According to PBEsol, Sc2TaNbO8 (space group P2) has a conduction-band effective mass of 1.96 m_0.
At the PBEsol level, SrY2O4 (space group Cmcm) shows a conduction-band effective mass of 0.71 m_0.
At the r2SCAN+D3(BJ) level, InGa5TeSe5 (space group Cm) shows a conduction-band effective mass of 0.14 m_0.
According to r2SCAN+SOC, Sc4N2Se3 (space group C2/m) has a conduction-band effective mass of 0.81 m_0.